Simulation summary

With r2SCAN, we obtain for intermetallic Ti5NbZn2 (space group I4/mmm) a unscreened plasma energy of free electrons of 3.44 eV, a least unscreened plasma energy over polarisations of 2.48 eV, a lowest plasmon of 17.13 eV, a sunlight absorbed by an opaque piece of 42 %, a daylight through a 10 nm film of 21 % and a width of hyperbolic range of 0.00 eV. With r2SCAN+rVV10, we obtain for Ge1 Te4 Zr1 (space group Cmc21) a field gradient Vzz (Zr) of -3.61 ×10²¹ V/m², a field gradient's asymmetry (Zr) of 0.13, a quadrupole coupling size (Zr) of 15.4 MHz, a highest NQR line (Zr) of 4.60 MHz, a field gradient Vzz (Ge) of -11.7 ×10²¹ V/m² and a field gradient's asymmetry (Ge) of 0.21.